First-principles data

Task: estimate the r2SCAN meta-GGA result for a Zn atom (bonded to 4 O; 3.00 Å from the defect) at interstitial H (charge -1; as a hydroxyl; nearest metals Ga at 2.4 Å, In at 2.6 Å, In at 2.6 Å, Zn at 3.0 Å and Ga at 3.2 Å) in a-InGaZnO4 (cooling rate 270 K/ps) (remark: such values missed their lab check; a learned potential made the glass; it may ionize in a larger cell; metals trap two of the electrons, and in HSE06 such forms are almost never as stable as charge +1; includes a lasting rearrangement of the glass).
Answer: electric quadrupole interaction constant C_Q(⁶⁷Zn) 19.5 MHz and asymmetry parameter η of the electric field gradient tensor 0.22

Task: estimate the r2SCAN on r2SCAN+rVV10 geometries result for a surface O atom (bonded to H and Si, and to Zr of the adsorbate; 0.1 Å above the adsorbate-free surface's top heavy atom; one of 2 alike) beside intact adsorbed ZrF4 on α-cristobalite SiO2(101) with 4.9 Q³ silanols/nm² (coverage 0.61 per nm²).
Answer: initial-state Bader charge of O (no core hole) -1.45 e, final-state Bader charge of O, including the core-hole charge -0.90 e and spread of initial-state O 1s binding-energy shifts over like sites (maximum minus minimum) 0.21 eV

Q: What does rev-vdW-DF2 on r2SCAN+rVV10 geometries give for the reaction Si-O + HCl → Si-Cl + H-O of one molecule with one Si-O bond in amorphous Si2N2O (at one 1.64 Å bond picked as typical, with the attacked Si bonded to 1 O and 3 N, and the leaving O to 2 Si at an angle of 126° to the bond) (remark: not checked against measurements; a learned potential made the glass)?
A: The pre-reaction complex (PRC) formation energy from the free gas molecule and the empty glass host is 0.01 eV.

Task: estimate the DFT (PBEsol) result for hcp-Ru STGB (10-12)[1-210] with Ti solute (one solute atom per 0.69 nm²) (remark: only its sign in r2SCAN was checked against measurements).
Answer: change in Griffith work of interfacial separation per solute atom (Rice-Wang, negative if embrittling), solute kept at the site where cleavage finds it -0.07 eV